Computed values

InN2Sc (Pmmm), neutral Li interstitial, simulation box of 24 atoms
functional: r²SCAN
max. displacement of host atoms: 0.256 Å

AuBaInZn (R3m), neutral N interstitial, simulation box of 32 atoms
functional: r²SCAN
max. displacement of host atoms: 0.521 Å

UCu2P2O10 (C2/m), neutral H interstitial, 30-atom cell
functional: PBEsol
max. displacement of host atoms: 0.314 Å

AgAuCa6 (I4/mmm), neutral Ar interstitial, simulation box of 32 atoms
functional: r²SCAN
max. displacement of host atoms: 0.383 Å

AlB2Ir5Mg2 (P4/mbm), neutral C interstitial, simulation box of 40 atoms
functional: r²SCAN
max. displacement of host atoms: 0.401 Å

Pb4S3Se (Fmm2), neutral Pb interstitial, 32-atom cell
functional: PBEsol
max. displacement of host atoms: 1.117 Å

Ge2Sc3 (R-3), neutral native Sc interstitial, simulation box of 30 atoms
functional: r²SCAN
remark: doubtful: the result may have an error that comes from the set-up or the analysis
max. displacement of host atoms: 3.164 Å

In5Mg4Zn (P-1), neutral native Mg interstitial, simulation box of 30 atoms
functional: r²SCAN
remark: doubtful: a label or description may not fit the structure that was computed
max. displacement of host atoms: 3.014 Å